Calculated properties

| formula | system | functional | remark | distance from Rh to its nearest atom [Å] |
|---|---|---|---|---|
| an extra Rh atom in amorphous SiOₓ with x = 1.5 | charge 0, mean over cells' lowest sites | r²SCAN | this method missed its lab check; the glass is a bond-switching model | 2.16 |